According to SG4, a neutral Mg-on-Pd antisite in BaMg4Pd (Pmma) (24-atom cell) has an electronic density of states near the Fermi level (within about 0.4 eV) of 0.623 states/eV per atom.
At the PBEsol level, Mo(Zn) (site 2 of 4) in 8H-zinc sulfide (1/24 substitution) shows a ΔE_sub of 3.6 eV.
At the PBEsol level, Sc8Ir4ZnIn (C2/m) shows a formation energy from the elements of -0.7 eV/atom.
According to PET-OMat-S (machine-learned potential), MoCoGe (Pnma) has an average volume per atom of 13 Å³/atom.
At the PBEsol level, GdNi4As2 (P4_2/mnm) (remark: without LO-TO splitting) shows a highest optical phonon frequency at Γ of 282 1/cm.
According to HISS, MnSbSe2Br (Pnma) (remark: not the ground state) has a largest single-site spin moment (m_max) of 4.663 μB.
At the r2SCAN level, F(O) (site 2 of 6) in LaTiNbO6 (C2) (1/24 substitution) shows a ΔE_sub of 0.1 eV.
At the optPBE-vdW level, V3C (Cmcm) (remark: doubtful: it includes the strain energy of another functional's geometry) shows a formation energy from the elements of -0.4 eV/atom.